At the GAM level, tetragonal HgZn8 [I4/mmm, no. 139] shows a lowest optical phonon at the zone centre (negative if imaginary) of 76.95 cm⁻¹.